Formula, Symmetry, System, Theory, Remark, Result, lab value
Y2As, P4/nmm, -, hybrid DFT (HSE06), -, mean atomic volume 24.7 Å^3/atom, -
Cu2SrGeSb2, P-3m1, -, hybrid DFT (HSE06), -, K_0 55 GPa, -
Ni3Ta4, P6/mmm, -, MACE-MPA-0 (machine-learned potential), -, K_0 214 GPa, -
C6H16Al2Cl4N2, P-1, -, r2SCAN+D3(BJ), -, directionally averaged hole effective mass (harmonic mean) 2.949 m0, -
C5H10N2NiO8, P-1, -, hybrid DFT (HSE06), -, net spin moment 0.08 Bohr magnetons per atom, -
Au4CdMg3Ba3, Cm, -, DFT (r2SCAN), -, ΔH_f -0.62 eV/atom, -
SnTiS2Se2, C2/m, -, rVV10, -, ΔH_f -0.76 eV/atom, -
chalcopyrite CdGeAs2, I-42d, at 1 GPa, DFT (r2SCAN), -, a-axis lattice constant 5.956 Å; c-axis lattice parameter 11.24 Å; mass density 5.580 g cm⁻³; mean nearest-neighbour (NN) spacing 2.485 Å; minimum distance from Ge to its nearest neighbors 2.435 Å; longest Ge–X distance (X = first-shell neighbor) 2.435 Å, "CdGeAs2 (chalcopyrite, I-42d) at ambient pressure: a = 5.942 Å (X-ray diffraction), density 5.6 g/cm³ (298 K, crystalline)"
TlPd2La2, P4/mbm, at 3 GPa, DFT (r2SCAN), doubtful, N(E) within ~0.2 eV of E_F 0.499 states/eV per atom, -
Al2Au2S3Te, C2, -, N12-SX, -, electron effective mass m* 0.32 m0, -
Zr2V3Cr, R-3m, -, DFT (LDA), -, N(E) within ~0.2 eV of E_F 1.436 states/eV per atom, -
Os2LuGe2, I4/mmm, -, DFT (PBEsol), -, elastic stiffness coefficient c33 260.2 GPa; elastic stiffness coefficient c44 58.35 GPa; Poisson's ratio (Hill) 0.346; longitudinal sound velocity v_l (polycrystalline) 4.269 km s⁻¹; transverse acoustic velocity v_T in polycrystalline form 2.072 km s⁻¹; θ_D from the mean sound velocity 268.9 K, -
CuZnAs, P63mc, -, DFT (r2SCAN), -, N(E) within ~0.2 eV of E_F 0.049 states/eV per atom, -
AsOF, Cc, +2% biaxial strain in the (100) plane, PET-OMat-S+D3(BJ) (machine-learned potential), -, mean atomic volume 17.4 Å^3/atom, -
Ba2PBr, R-3m, -, DFT (PBEsol), -, electron effective mass m* 0.45 m0, -
Cu7Si2, P-3m1, at 6 GPa, DFT (r2SCAN), -, N(E) within ~0.2 eV of E_F 0.223 states/eV per atom, -